DFT results

Q: What does r²SCAN with HSE06 band edges give for Hf2Si on Si(001), with segregated Te (remark: this method failed its lab check)?
A: The electron barrier is 0.29 eV and the hole barrier is 0.83 eV.